DFT results

- reaction Ru(chd)(CO)3* → Ru(CO)3* + chd* on Ru(10-15) precovered with 5.9 CO per nm², 1.69 nm² cell, chd: 1,3-cyclohexadiene: r²SCAN+rVV10//rev-vdW-DF2 (remark: the same calculation in rev-vdW-DF2 missed its lab check on clean surfaces' barriers; the barrier may be far too high, as the path may not begin at the reactant's lowest pose; the clean surface was searched harder than the layer; it binds differently on the clean surface; DFT didn't follow the whole path; the clean surface's value is doubtful) transition-state destabilisation relative to the clean surface, both energies referenced to the gas (positive = less stable) 0.67 eV